{"formula": "orthorhombic O1 Ti2 Zr1", "sg": "Cmmm", "xc": "DFT (r2SCAN)", "shear modulus [GPa]": 97, "Young's modulus [GPa]": 241}